First-principles data

DFT (r2SCAN) gives NaSbTeO6 (No. 149) (temperature: 300) a share of the heat-carrying phonons' scattering that is by four-phonon collisions at 300 K by the Boltzmann equation in r2SCAN of 11 % and a free path beyond which half of the heat is carried at 300 K by the Boltzmann equation in r2SCAN of 54.0 nm.
DFT (r2SCAN) predicts that scheelite-type LiBiF4 (temperature: 300) has a share of the heat-carrying phonons' scattering that is by four-phonon collisions at 300 K by the Boltzmann equation in r2SCAN of 13 % and a free path beyond which half of the heat is carried at 300 K by the Boltzmann equation in r2SCAN of 22.6 nm.
DFT (r2SCAN) predicts that KZn2ScS4 (potassium zinc scandium sulfide) (No. 164) (temperature: 300) has a share of the heat-carrying phonons' scattering that is by four-phonon collisions at 300 K by the Boltzmann equation in r2SCAN of 7 % and a free path beyond which half of the heat is carried at 300 K by the Boltzmann equation in r2SCAN of 30.4 nm.
DFT (r2SCAN) gives AgBiSbAs5P8 (No. 62) (temperature: 300) a share of the heat-carrying phonons' scattering that is by four-phonon collisions at 300 K by the Boltzmann equation in r2SCAN of 16 % and a free path beyond which half of the heat is carried at 300 K by the Boltzmann equation in r2SCAN of 4.1 nm.
DFT (r2SCAN) gives ThNCl (P4/nmm) (temperature: 300) a share of the heat-carrying phonons' scattering that is by four-phonon collisions at 300 K by the Boltzmann equation in r2SCAN of 10 % and a free path beyond which half of the heat is carried at 300 K by the Boltzmann equation in r2SCAN of 14.8 nm.
DFT (r2SCAN) gives In6MoO12 (R-3) (temperature: 300) a share of the heat-carrying phonons' scattering that is by four-phonon collisions at 300 K by the Boltzmann equation in r2SCAN of 9 % and a free path beyond which half of the heat is carried at 300 K by the Boltzmann equation in r2SCAN of 11.8 nm.
DFT (r2SCAN) predicts that strontium metaborate (No. 15) (temperature: 300) has a share of the heat-carrying phonons' scattering that is by four-phonon collisions at 300 K by the Boltzmann equation in r2SCAN of 28 % and a free path beyond which half of the heat is carried at 300 K by the Boltzmann equation in r2SCAN of 6.7 nm.
DFT (r2SCAN) predicts that tristrontium uranate (No. 14) (temperature: 300) has a share of the heat-carrying phonons' scattering that is by four-phonon collisions at 300 K by the Boltzmann equation in r2SCAN of 25 % and a free path beyond which half of the heat is carried at 300 K by the Boltzmann equation in r2SCAN of 10.1 nm.
DFT (r2SCAN) predicts that Al2UO6 (aluminum uranium oxide) (No. 162) (temperature: 300) has a share of the heat-carrying phonons' scattering that is by four-phonon collisions at 300 K by the Boltzmann equation in r2SCAN of 2 % and a free path beyond which half of the heat is carried at 300 K by the Boltzmann equation in r2SCAN of 66.8 nm.
DFT (r2SCAN) predicts that MgNb2O4 (Imm2) (temperature: 300) has a share of the heat-carrying phonons' scattering that is by four-phonon collisions at 300 K by the Boltzmann equation in r2SCAN of 3 % and a free path beyond which half of the heat is carried at 300 K by the Boltzmann equation in r2SCAN of 36.6 nm.
r2SCAN+rVV10 predicts that Ca3PdO4 (calcium palladium oxide) (No. 12) (temperature: 300) has a share of the heat-carrying phonons' scattering that is by four-phonon collisions at 300 K by the Boltzmann equation in r2SCAN of 8 % and a free path beyond which half of the heat is carried at 300 K by the Boltzmann equation in r2SCAN of 23.7 nm.
DFT (r2SCAN) predicts that TiNiSi (F-43m) (temperature: 300) has a share of the heat-carrying phonons' scattering that is by four-phonon collisions at 300 K by the Boltzmann equation in r2SCAN of 3 % and a free path beyond which half of the heat is carried at 300 K by the Boltzmann equation in r2SCAN of 54.3 nm.
DFT (r2SCAN) predicts that CuRhO2 (copper rhodium oxide) (No. 194) (temperature: 300) has a share of the heat-carrying phonons' scattering that is by four-phonon collisions at 300 K by the Boltzmann equation in r2SCAN of 13 % and a free path beyond which half of the heat is carried at 300 K by the Boltzmann equation in r2SCAN of 141.5 nm.
DFT (r2SCAN) gives Ca3Ga2Si3O12 garnet a share of the heat-carrying phonons' scattering that is by four-phonon collisions at 300 K by the Boltzmann equation in r2SCAN of 3 %.
r2SCAN+rVV10 gives VO(PO4) (P4/n) a share of the heat-carrying phonons' scattering that is by four-phonon collisions at 300 K by the Boltzmann equation in r2SCAN of 7 % and a lattice thermal conductivity in r2SCAN with dispersion forces at 300 K in the best direction of 13.5 W/(m K).
DFT (r2SCAN) gives 2H-copper indium oxide (No. 194) (temperature: 300) a share of the heat-carrying phonons' scattering that is by four-phonon collisions at 300 K by the Boltzmann equation in r2SCAN of 8 % and a free path beyond which half of the heat is carried at 300 K by the Boltzmann equation in r2SCAN of 169.7 nm.